Calculated properties

BaRh3Pb6 (Cmcm) (r2SCAN structure, axes c < a < b) was studied in LAK, where its ballistic-limit conductance per cross-sectional area, current crossing the (001) plane equals 0.423 ×10¹⁵ S/m², its ballistic-limit conductance per cross-sectional area, current crossing the (100) plane equals 0.273 ×10¹⁵ S/m², its ballistic-limit conductance per cross-sectional area, current crossing the (010) plane equals 0.0986 ×10¹⁵ S/m², its ballistic-limit conductance per cross-sectional area, current crossing the (110) plane equals 0.264 ×10¹⁵ S/m², its ballistic-limit conductance per cross-sectional area, current crossing the (101) plane equals 0.394 ×10¹⁵ S/m² and its ballistic-limit conductance per cross-sectional area, current crossing the (011) plane equals 0.418 ×10¹⁵ S/m².
Within HSE06, ZrSi2-type LuGe₂ (remark: not checked against measurements) is found to have a ballistic-limit conductance per cross-sectional area, current crossing the (111) plane of 0.635 ×10¹⁵ S/m² and a direction-averaged specific Sharvin conductance of 0.580 ×10¹⁵ S/m².
Within PBEsol, CaRu2P2 (I4/mmm) (r2SCAN structure) is found to have a ballistic-limit conductance per cross-sectional area, current crossing the (001) plane of 0.486 ×10¹⁵ S/m², a ballistic-limit conductance per cross-sectional area, current crossing the (100) plane of 0.380 ×10¹⁵ S/m², a ballistic-limit conductance per cross-sectional area, current crossing the (110) plane of 0.363 ×10¹⁵ S/m², a ballistic-limit conductance per cross-sectional area, current crossing the (101) plane of 0.392 ×10¹⁵ S/m² and a ballistic-limit conductance per cross-sectional area, current crossing the (111) plane of 0.372 ×10¹⁵ S/m².
Within r2SCAN, ScNiGa₂ (No. 63) (crystal structure from r2SCAN, cell edges a, c, b in order of increasing length) is found to have a ballistic-limit conductance per cross-sectional area, current crossing the (111) plane of 0.538 ×10¹⁵ S/m².
LuOs3B2 (P6/mmm) (r2SCAN structure) was studied in PBEsol, where its ballistic-limit conductance per cross-sectional area, current crossing the (0001) plane equals 0.706 ×10¹⁵ S/m², its ballistic-limit conductance per cross-sectional area, current crossing the (10-10) plane equals 0.534 ×10¹⁵ S/m², its ballistic-limit conductance per cross-sectional area, current crossing the (11-20) plane equals 0.530 ×10¹⁵ S/m² and its ballistic-limit conductance per cross-sectional area, current crossing the (10-11) plane equals 0.669 ×10¹⁵ S/m².
Lu₆Ni₂Ga (No. 71) (relaxed using the r2SCAN functional, a the shortest axis and c the longest) was studied in LAK, where its ballistic-limit conductance per cross-sectional area, current crossing the (111) plane equals 0.229 ×10¹⁵ S/m².
Li₇Sn₂ (No. 65) (r²SCAN geometry, c < a < b setting) was studied in LAK, where its ballistic-limit conductance per cross-sectional area, current crossing the (111) plane equals 0.207 ×10¹⁵ S/m².
Within TASK, PtCd (No. 123) (remark: not checked against measurements) is found to have a ballistic-limit conductance per cross-sectional area, current crossing the (001) plane of 0.748 ×10¹⁵ S/m², a ballistic-limit conductance per cross-sectional area, current crossing the (100) plane of 0.651 ×10¹⁵ S/m², a ballistic-limit conductance per cross-sectional area, current crossing the (110) plane of 0.593 ×10¹⁵ S/m², a ballistic-limit conductance per cross-sectional area, current crossing the (101) plane of 0.661 ×10¹⁵ S/m², a ballistic-limit conductance per cross-sectional area, current crossing the (111) plane of 0.634 ×10¹⁵ S/m² and a direction-averaged specific Sharvin conductance of 0.656 ×10¹⁵ S/m².